compound  system  functional  Sharvin conductance per unit area through the (001) plane [×10¹⁵ S/m²]  Sharvin conductance per unit area through the (110) plane [×10¹⁵ S/m²]  Sharvin conductance per unit area through the (111) plane [×10¹⁵ S/m²]
spinel CuRh$_{2}$S$_{4}$  cell and coordinates from the r²SCAN meta-GGA  r2SCAN + spin-orbit coupling  0.230  0.257  0.272